First-principles data

[BEEF-vdW on rev-vdW-DF2 geometries] bare Pt(111), ordered monolayer of the carboxylic acid C12H25NO2 (R-COOH → RCOO* + ½ H2, R = 11-aminoundecyl), 5 molecules per nm², 1 per cell (remark: this kind of calculation missed its lab check; such changes were mostly too negative): ΔΦ = -2.10 eV
[optB88-vdW on rev-vdW-DF2 geometries] (111) face of bare nickel, ordered monolayer of the carboxylic acid C12H24O2 (R-COOH → RCOO* + ½ H2, R = undecyl), 3.85 molecules per nm², 1 per cell (remark: this kind of calculation missed its lab check; such changes were mostly too negative; noisy by about 0.05 eV): ΔΦ = -1.21 eV
[BEEF-vdW on rev-vdW-DF2 geometries] adsorbate-free anatase TiO₂(101), ordered monolayer of the phosphonic acid C11H23O3P (R-PO(OH)2 → RPO3H* + H*, R = undec-10-enyl, H* on a surface anion), 2.58 molecules per nm², 1 per cell (remark: this kind of calculation missed its lab check; such changes were mostly too negative): WF shift vs. uncoated substrate (flat-band vacuum-level step) = -1.20 eV
[optB88-vdW on rev-vdW-DF2 geometries] bare wurtzite ZnO(10-10), ordered monolayer of the alcohol C8H18O (R-OH → RO* + H*, R = octyl, H* on a surface anion), 2.98 molecules per nm², 1 per cell (remark: this kind of calculation missed its lab check; such changes were mostly too negative): WF shift vs. uncoated substrate (flat-band vacuum-level step) = -0.74 eV
[BEEF-vdW on rev-vdW-DF2 geometries] (111) face of bare iridium, ordered monolayer of the sulfonic acid C6H6O3S (R-SO3H → RSO3* + ½ H2, R = phenyl), 5.24 molecules per nm², 2 per cell (remark: this kind of calculation missed its lab check; such changes were mostly too negative): ΔΦ = -3.35 eV
[optB88-vdW on rev-vdW-DF2 geometries] clean GaN(10-10), ordered monolayer of the carboxylic acid C7HF5O2 (R-COOH → RCOO* + H*, R = pentafluorophenyl, H* on a surface anion), 2.43 molecules per nm², 2 per cell (remark: this kind of calculation missed its lab check; such changes were mostly too negative): WF shift vs. uncoated substrate (flat-band vacuum-level step) = -0.47 eV
[rev-vdW-DF2] bare Rh(111), ordered monolayer of the alkyne C10H18 (R-C≡CH → RCC* + ½ H2, R = octyl), 4.02 molecules per nm², 1 per cell (remark: this kind of calculation missed its lab check; such changes were mostly too negative): ΔΦ = -1.49 eV